[r2SCAN0] cubic perovskite CsCaCl3 (Pm-3m): calculated smallest direct band-gap energy Eg,dir = 8.11 eV, density = 2.93 g/cc, decomposition energy ΔEd (compound minus competing phases) = -16 meV atom⁻¹ [observed: density = 2.9 g/cm³]